Computed values

Compound  Case  Theory  Remark  Result
native oxide of molybdenum, modeled as amorphous MoO3 with 4.1 OH per nm²  trimethoxy(propyl)silane adsorbed, 1.46 nm² periodic slab model  transition-state theory on r²SCAN+rVV10  not checked against measurements; one patch of a glass that a learned potential made  Arrhenius activation energy E_a,des for desorption of the intact molecule, T = 250 °C 1.01 eV; log10 of the pre-exponential factor for molecular desorption in s⁻¹ at 250 °C 19.7; lg(k_des/s⁻¹), molecular desorption, T = 150 °C 7.6; lg(k_des/s⁻¹), molecular desorption, T = 250 °C 10.0; lg(k_des/s⁻¹), molecular desorption, T = 350 °C 11.5; lg(k_des/s⁻¹), molecular desorption, T = 450 °C 12.6
amorphous HfO2 with no terminating surface groups  (dimethylamino)trimethylsilane adsorbed, 1.19 nm² periodic slab model  transition-state theory on rev-vdW-DF2//r²SCAN+rVV10  this method missed its lab check on desorption; one patch of a glass that a learned potential made  Arrhenius activation energy E_a,des for desorption of the intact molecule, T = 250 °C 1.40 eV; lg(k_des/s⁻¹), molecular desorption, T = 150 °C 2.3; lg(k_des/s⁻¹), molecular desorption, T = 250 °C 5.5; lg(k_des/s⁻¹), molecular desorption, T = 350 °C 7.7; lg(k_des/s⁻¹), molecular desorption, T = 450 °C 9.2
bare copper(111)  AlCl3 adsorbed, 0.88 nm² periodic slab model  transition-state theory on optB88-vdW//r²SCAN+rVV10  not checked against measurements  Arrhenius activation energy E_a,des for desorption of the intact molecule, T = 250 °C 1.17 eV; lg(k_des/s⁻¹), molecular desorption, T = 150 °C 2.0; lg(k_des/s⁻¹), molecular desorption, T = 250 °C 4.7; lg(k_des/s⁻¹), molecular desorption, T = 350 °C 6.5; lg(k_des/s⁻¹), molecular desorption, T = 450 °C 7.7
amorphous Si3N4 with 4.3 NH2 and 4.3 NH per nm²  (benzene)(1,3-cyclohexadiene)ruthenium adsorbed on a full inhibitor layer of acetic acid (bound by AcOH + NH2* → C2H3O2* + NH3; 4.3 per nm²), 1.16 nm² cell  transition-state theory on rev-vdW-DF2//r²SCAN+rVV10  not checked against measurements; one patch of a glass that a learned potential made; the slab has a lower form; with estimated vibrations  Arrhenius activation energy E_a,des for desorption of the intact molecule, T = 250 °C 0.60 eV; lg(k_des/s⁻¹), molecular desorption, T = 150 °C 10.8; lg(k_des/s⁻¹), molecular desorption, T = 250 °C 12.2; lg(k_des/s⁻¹), molecular desorption, T = 350 °C 13.1
a-Al2O3 slab with 7.2 surface OH per nm²  dicarbonyl(methylcyclopentadienyl)(nitrosyl)molybdenum adsorbed on a full inhibitor layer of aniline (bound by aniline + OH* → C6H6N* + H2O; 4.5 per nm²), less one molecule per cell,, 1.11 nm² periodic slab model  transition-state theory on r²SCAN+rVV10  not checked against measurements; one patch of a glass that a learned potential made; the slab has a lower form; with estimated vibrations  Arrhenius activation energy E_a,des for desorption of the intact molecule, T = 250 °C 0.53 eV; log10 of the pre-exponential factor for molecular desorption in s⁻¹ at 250 °C 17.9; lg(k_des/s⁻¹), molecular desorption, T = 150 °C 11.6; lg(k_des/s⁻¹), molecular desorption, T = 250 °C 12.8
a-SiO2 slab with 4.1 surface OH per nm²  bis(ethylbenzene)molybdenum adsorbed on a full inhibitor layer of acetic acid (bound by AcOH + OH* → C2H3O2* + H2O; 3.4 per nm²), 1.45 nm² periodic slab model  transition-state theory on HSE06-D3(BJ)//r²SCAN+rVV10  not checked against measurements; one patch of a glass that a learned potential made; the slab has a lower form; with estimated vibrations  Arrhenius activation energy E_a,des for desorption of the intact molecule, T = 250 °C 0.63 eV; lg(k_des/s⁻¹), molecular desorption, T = 150 °C 11.0; lg(k_des/s⁻¹), molecular desorption, T = 250 °C 12.4
bare ruthenium(0001)  tetrakis(ethylmethylamido)hafnium adsorbed, 1.01 nm² periodic slab model  transition-state theory on optB88-vdW//r²SCAN+rVV10  not checked against measurements; crowded by its periodic images  Arrhenius activation energy E_a,des for desorption of the intact molecule, T = 250 °C 3.11 eV; lg(k_des/s⁻¹), molecular desorption, T = 150 °C -13.3; lg(k_des/s⁻¹), molecular desorption, T = 250 °C -6.2; lg(k_des/s⁻¹), molecular desorption, T = 350 °C -1.4; lg(k_des/s⁻¹), molecular desorption, T = 450 °C 2.1
hydroxylated m-ZrO2(-111) surface (4.5 bridging OH/nm²)  HfCl4 adsorbed on a full inhibitor layer of acetylacetone (enol) (bound by Hacac + OH* → C5H7O2* + H2O; 3.0 per nm²), less one molecule per cell,, 1.33 nm² periodic slab model  transition-state theory on r²SCAN+rVV10  not checked against measurements; the reference layer relaxed to a lower form; with estimated vibrations  Arrhenius activation energy E_a,des for desorption of the intact molecule, T = 250 °C 1.93 eV; log10 of the pre-exponential factor for molecular desorption in s⁻¹ at 250 °C 17.3; lg(k_des/s⁻¹), molecular desorption, T = 150 °C -5.7; lg(k_des/s⁻¹), molecular desorption, T = 250 °C -1.3; lg(k_des/s⁻¹), molecular desorption, T = 350 °C 1.7
amorphous WO3 with an OH density of 4.1 nm⁻², as a model of native W oxide  bis(cyclopentadienyl)dimethylhafnium adsorbed, 1.46 nm² periodic slab model  transition-state theory on HSE06-D3(BJ)//r²SCAN+rVV10  not checked against measurements; one patch of a glass that a learned potential made  Arrhenius activation energy E_a,des for desorption of the intact molecule, T = 250 °C 0.75 eV; lg(k_des/s⁻¹), molecular desorption, T = 150 °C 8.8; lg(k_des/s⁻¹), molecular desorption, T = 250 °C 10.6; lg(k_des/s⁻¹), molecular desorption, T = 350 °C 11.7; lg(k_des/s⁻¹), molecular desorption, T = 450 °C 12.5
AlN(0001) with its topmost Al atoms 75% NH2-capped and 25% NH3-capped, following MoOCl4 chemisorption via N-H* + MoOCl4 → N-MoOCl3* + HCl  H2 adsorbed, 1.00 nm² periodic slab model  transition-state theory on ωB97M-V//r²SCAN+rVV10  not checked against measurements; the polar slab has an unscreened field; the precursor's own reaction is doubtful; the reference surface relaxed to a lower form  Arrhenius activation energy E_a,des for desorption of the intact molecule, T = 250 °C 0.03 eV; lg(k_des/s⁻¹), molecular desorption, T = 150 °C 12.1; lg(k_des/s⁻¹), molecular desorption, T = 250 °C 12.2; lg(k_des/s⁻¹), molecular desorption, T = 350 °C 12.2; lg(k_des/s⁻¹), molecular desorption, T = 450 °C 12.2
a-Ta2O5 slab with 4.7 surface OH per nm²  H2O adsorbed on a full inhibitor layer of butylphosphonic acid (bound by BuPO3H2 + OH* → PC4H10O3* + H2O; 4.7 per nm²), 1.27 nm² periodic slab model  transition-state theory on rev-vdW-DF2//r²SCAN+rVV10  r2SCAN+rVV10 missed its lab check on layers' densities and losses; one patch of a glass that a learned potential made; the reference surface relaxed to a lower form; the slab has a lower form  Arrhenius activation energy E_a,des for desorption of the intact molecule, T = 250 °C 0.45 eV; lg(k_des/s⁻¹), molecular desorption, T = 150 °C 10.5; lg(k_des/s⁻¹), molecular desorption, T = 250 °C 11.5; lg(k_des/s⁻¹), molecular desorption, T = 350 °C 12.2; lg(k_des/s⁻¹), molecular desorption, T = 450 °C 12.7
bare tungsten(110)  1,2-ethanedithiol adsorbed, 1.13 nm² periodic slab model  transition-state theory on optB88-vdW//r²SCAN+rVV10  not checked against measurements  Arrhenius activation energy E_a,des for desorption of the intact molecule, T = 250 °C 2.45 eV; lg(k_des/s⁻¹), molecular desorption, T = 150 °C -9.8; lg(k_des/s⁻¹), molecular desorption, T = 250 °C -4.2; lg(k_des/s⁻¹), molecular desorption, T = 350 °C -0.4; lg(k_des/s⁻¹), molecular desorption, T = 450 °C 2.3
bare platinum(111)  MoCl5 adsorbed on a full inhibitor layer of trimethoxy(propyl)silane (bound by Si(nPr)(OMe)3 → SiC6H15O3* + ½ H2; 1.8 per nm²), 1.67 nm² periodic slab model  transition-state theory on rev-vdW-DF2//r²SCAN+rVV10  not checked against measurements; it binds more strongly between the inhibitors; the adsorbed precursor is ionized, so this holds only at about one per cell; with estimated vibrations  Arrhenius activation energy E_a,des for desorption of the intact molecule, T = 400 °C 0.97 eV; lg(k_des/s⁻¹), molecular desorption, T = 250 °C 7.4; lg(k_des/s⁻¹), molecular desorption, T = 400 °C 9.6; lg(k_des/s⁻¹), molecular desorption, T = 550 °C 10.9
bare molybdenum(110)  H2 adsorbed on a full inhibitor layer of benzaldehyde (bound by benzaldehyde → C7H5O* + ½ H2; 2.0 per nm²), 1.54 nm² periodic slab model  transition-state theory on r²SCAN+rVV10  this method missed its lab check on layers' densities and losses  Arrhenius activation energy E_a,des for desorption of the intact molecule, T = 250 °C 0.29 eV; log10 of the pre-exponential factor for molecular desorption in s⁻¹ at 250 °C 15.1; lg(k_des/s⁻¹), molecular desorption, T = 150 °C 11.6; lg(k_des/s⁻¹), molecular desorption, T = 250 °C 12.3; lg(k_des/s⁻¹), molecular desorption, T = 350 °C 12.7; lg(k_des/s⁻¹), molecular desorption, T = 450 °C 13.0
Cu2O(100) model of the Cu native oxide, with 5.6 bridging OH sites per nm²  pentakis(dimethylamido)tantalum adsorbed, 1.43 nm² periodic slab model  transition-state theory on rev-vdW-DF2//r²SCAN+rVV10  not checked against measurements  Arrhenius activation energy E_a,des for desorption of the intact molecule, T = 250 °C 0.77 eV; lg(k_des/s⁻¹), molecular desorption, T = 150 °C 9.7; lg(k_des/s⁻¹), molecular desorption, T = 250 °C 11.5; lg(k_des/s⁻¹), molecular desorption, T = 350 °C 12.6
clean TiN(100)  bis(ethylcyclopentadienyl)ruthenium adsorbed on a full inhibitor layer of trimethoxy(propyl)silane (bound by Si(nPr)(OMe)3 → SiC5H13O2* + CH3O*; 1.7 per nm²), 1.78 nm² periodic slab model  transition-state theory on optB88-vdW//r²SCAN+rVV10  not checked against measurements; its electronic state is in doubt; with estimated vibrations  Arrhenius activation energy E_a,des for desorption of the intact molecule, T = 250 °C 0.74 eV; lg(k_des/s⁻¹), molecular desorption, T = 150 °C 9.5; lg(k_des/s⁻¹), molecular desorption, T = 250 °C 11.2; lg(k_des/s⁻¹), molecular desorption, T = 350 °C 12.3